Simulation summary

GaAl4BP6 in P1 was studied in HSE06, where its calculated maximum gap around the Fermi energy equals 1.822 eV and its calculated HOMO-LUMO gap equals 1.822 eV.
Within MACE-MPA-0+D3(BJ) (machine-learned potential), LaSc3N2O3 in Cm is found to have a mean atomic volume of 13.5 Å^3/atom.
Within PBEsol, Nb$_{3}$CrAl$_{2}$C$_{2}$ in #156 (remark: without LO-TO splitting) is found to have a maximum zone-center phonon frequency (no LO-TO splitting) of 667 1/cm.
Within HSE06, TiAl2 in I41/amd is found to have a DOS within ~0.4 eV of E$_{F}$ of 0.323 states/eV per atom.
Within LDA, the (11-20) surface of LaNiSi$_{2}$ in #166 (7.8 Å thick) is found to have a work function Φ of 3.82 eV.
Pd$_{2}$Pt$_{2}$Ni$_{4}$SiGe$_{3}$ in #6 was studied in PBEsol, where its calculated energy gap equals 0.00 eV.
The (010) surface of Sc$_{3}$PTe in #11 (5.8 Å thick) was studied in HISS+SOC, where its calculated energy gap equals 0.00 eV.
Within PBEsol, a neutral Lu vacancy in LuCrO4 in I41/amd (36-atom cell, from the pure elements) is found to have an E$_{form}$ of 7.36 eV.